Calculated properties

crystal & space group & system & functional & remark & result \\
\hline
La$_8$P$_3$Se$_5$ & R-3m, #166 & - & r²SCAN+SOC & - & near-Fermi-level density of states (DOS, window half-width ≈ 0.4 eV) 0.424 states/eV per atom \\
fluorite-type platinum dialuminide & - & vanadium atom occupying a Pt lattice site, 1/8 substitution & LDA & - & near-Fermi-level density of states (DOS, window half-width ≈ 0.4 eV) 0.512 states/eV per atom; spin polarization around the Fermi energy -3.21 % \\
(100) perovskite gadolinium nickelate surface & Pnma, #62 & thickness t = 8.2 Å & r2SCAN & - & E$_{vac}$ − E$_F$ 5.8 eV \\
TaNb4CN4 & I4mm & - & r2SCAN & - & near-Fermi-level density of states (DOS, window half-width ≈ 0.2 eV) 0.386 states/eV per atom \\
Nb$_3$Ru$_5$B$_2$ & P4/mbm, #127 & neutral Nb vacancy (8-fold site), 40-atom supercell & HISS & - & near-Fermi-level density of states (DOS, window half-width ≈ 0.4 eV) 0.254 states/eV per atom \\
(11-20) ordered Cs$_{1.5}$Rb$_{0.5}$NaAs surface & P3m1, #156 & thickness t = 10.8 Å & r2SCAN & - & VBM depth below vacuum 2.4 eV \\
NbSiC$_2$ & Pmn2$_1$, #31 & - & PET-OMat-S (machine-learned potential) & - & mean atomic volume 12 Å^3/atom \\
(11-20) InSn$_3$ surface & P-6m2, #187 & thickness t = 4.9 Å & PBEsol & - & calculated bandgap 0.0 eV \\
Nb$_6$Zn$_7$ & R-3m, #166 & In atom occupying a Zn lattice site (6-fold site), 1/28 substitution & WC & doubtful: it includes the strain energy of another functional's geometry & substitution energy 0.5 eV \\
Ca6Sc2Cu3Au5 & I4mm & - & r2SCAN & - & near-Fermi-level density of states (DOS, window half-width ≈ 0.4 eV) 0.629 states/eV per atom; excess enthalpy over a mechanical mixture of P4/mmm Ca$_3$ScAu$_4$ and P4/mmm Ca$_3$ScCu$_4$ -0.823 meV/atom \\
NiAs-type titanium(II) selenide & - & Mg atom occupying a Ti lattice site, 1/18 substitution & r2SCAN & - & substitution energy 0.5 eV \\
(10-11) FeNi$_6$ surface & R-3, #148 & thickness t = 4.1 Å & PBEsol & - & total magnetic moment per atom 1.0 Bohr magnetons per atom \\